Computed values

TiNbN2 (P4/mmm), dilute Si solute by r2SCAN meta-GGA -> heat of solution of Si on N's site 3.64 eV, heat of solution of Si on N's site at saturation 4.56 eV, change of volume by one atom of Si on N's site 11.9 Å³